DFT (LDA) predicts that Bi2Se2S in P2/m (remark: doubtful: it includes the strain energy of another functional's geometry) has a mixing energy relative to Bi2S3 and Bi2Se3 in the R-3m structure of 13.49 meV/atom.